First-principles data

HSE06 hybrid DFT run on α-aluminum oxide (space group R3̄c, No. 167), Hᵢ-Hᵢ complex, charge -1, spin 1/2, about C1 symmetry, nucleus: Al with 6 O at 1.87 to 2.00 Å and 1 H at 1.91 Å, 1.91 Å from the atom with the most spin (remark: this charge is never the stable one; the isotropic part lacks core polarization) finished: ²⁷Al Fermi contact coupling A_iso = -28.2 MHz, ²⁷Al anisotropic hyperfine constant b (A∥ = a + 2b) = 3.24 MHz